crystal; space group; system; theory; remark; formation energy with Fermi level in mid gap [eV]
BiScO3; R3c; Bi on Sc's site, in the growth that favours it most; r2SCAN with HSE06 band edges; further charges may be stable; 0.81